Calculated properties

DFT (r2SCAN) gives wurtzstannite Cu2HgGeS4 (absolute temperature 300 K) an a-axis κph within one 100 nm crystallite of 1.1 W/(m·K), an intragrain lattice thermal conductivity along b for a grain size of 100 nm of 0.73 W/(m·K) and a lattice thermal conductivity along the c axis within a single 100 nm grain of 0.88 W/(m·K).
r2SCAN with spin–orbit coupling gives conduction electrons in monoclinic PdSnS3 [C2/m, #12] a maximum PF/τ at 600 K with a Seebeck coefficient of at least 100 μV/K in magnitude of 21 ×10¹⁰ W/(m K² s).
Experiment gives CoAsS (Pca21) a band gap of 0.75 eV (cobaltite, 298 K). DFT (r2SCAN) predicts that CoAsS [Pca21] has a theoretical energy band gap of 1.11 eV.
hybrid DFT (HSE06) predicts that TlC6OF5 [P-1] has a clamped-ion dielectric permittivity ε(∞) of 2.83, an index of refraction of 1.68, a birefringence of 0.287, a reflectivity below the band gap of 0.065 and an αe of 15.0 Å³ per formula unit.
DFT (r2SCAN) predicts that Cu3PSe3S [Cm] (at 300 K) has a lattice thermal conductivity along the a axis of 2.6 W/(m·K), a phonon thermal conductivity along b of 2.9 W/(m·K) and a κ_lat (c axis) of 3.1 W/(m·K).
DFT (r2SCAN) predicts that monoclinic Ca2Zn2P3 [C2/m, #12] (remark: without LO-TO splitting) has a highest optical phonon frequency at Γ of 423 cm⁻¹.
DFT (r2SCAN) gives monoclinic ScP3O9 [Cc, #9] a shortest P–O bond length of 1.48 Å and a shortest Sc–O bond length of 2.07 Å.
r2SCAN+rVV10 predicts that Ac2NI2Cl [Ibam] has a shortest Ac–N bond length of 2.47 Å, a shortest Ac–Cl bond length of 3.05 Å and a shortest Ac–I bond length of 3.43 Å.
r2SCAN+U predicts that Ba2FeScO6 [Fm-3m] has a single-axis rms displacement u_rms (Ba, 0 K) of 0.033 Å, a single-axis rms displacement u_rms (Fe, 0 K) of 0.034 Å, a single-axis rms displacement u_rms (Sc, 0 K) of 0.041 Å and a single-axis rms displacement u_rms (O, 0 K) of 0.057 Å.
r2SCAN with spin–orbit coupling gives conduction electrons in orthorhombic AgPdRhO4 [Imma, #74] (remark: The undoped crystal's own electrons and holes change the coefficient by 10 μV/K or more up to 10¹⁸ per cm³ at 300 K, up to 10¹⁹ at 600 K and up to 10²⁰ at 900 K, and the second set's often at heavier doping and lower temperature too. Those values hang on the gap, and on giving electrons and holes the same relaxation time. r2SCAN usually makes a gap too narrow. HSE06 gives these bands a gap of 1.21 eV) a Seebeck coefficient (1e+18 cm⁻³ doping, 300 K) of -406 μV K⁻¹, a Seebeck coefficient (1e+19 cm⁻³ doping, 300 K) of -267 μV K⁻¹, a Seebeck coefficient (1e+20 cm⁻³ doping, 300 K) of -141 μV K⁻¹ and a Seebeck coefficient (1e+21 cm⁻³ doping, 300 K) of -65 μV K⁻¹.
DFT (r2SCAN) gives hexagonal CaO [P63/mmc, #194] (absolute temperature 600 K) a cutoff frequency for 50% of the phonon heat transport in 100 nm grains of 137 cm⁻¹ and a cutoff frequency for 90% of the phonon heat transport in 100 nm grains of 263 cm⁻¹.
DFT (r2SCAN) gives triclinic Cu2Mg(PO4)2 [P1, #1] (absolute temperature 600 K) an a-axis κph within one 100 nm crystallite of 2.8 W/(m·K), an intragrain lattice thermal conductivity along b for a grain size of 100 nm of 2.0 W/(m·K) and a lattice thermal conductivity along the c axis within a single 100 nm grain of 2.5 W/(m·K).
DFT (r2SCAN) gives cubic ordered Mg0.75Cd0.25S [P-43m, #215] (remark: signs depend on the cell's orientation) a linear EO (Pockels) coefficient r41 of -0.82 pm/V.
HSE06 with spin–orbit coupling gives conduction electrons in monoclinic SiP2O7 [P21/c, #14] a Seebeck coefficient (1e+18 cm⁻³ doping, 600 K) of -493 μV K⁻¹, a Seebeck coefficient (1e+19 cm⁻³ doping, 600 K) of -297 μV K⁻¹ and a Seebeck coefficient (1e+20 cm⁻³ doping, 600 K) of -124 μV K⁻¹.
DFT (r2SCAN) gives tetragonal PtSe [P42/mmc, #131] a vibrational free energy F_vib at T = 50 K of 31 meV per atom, a vibrational free energy F_vib at T = 100 K of 26 meV per atom, a vibrational free energy F_vib at T = 200 K of 6 meV per atom, a vibrational free energy F_vib at T = 298 K of -25 meV per atom, a vibrational free energy F_vib at T = 600 K of -162 meV per atom and a vibrational free energy F_vib at T = 1000 K of -404 meV per atom.
r2SCAN with spin–orbit coupling gives alpha-Hg2MoO4 a Seebeck coefficient α at 900 K without doping of -143 μV K⁻¹.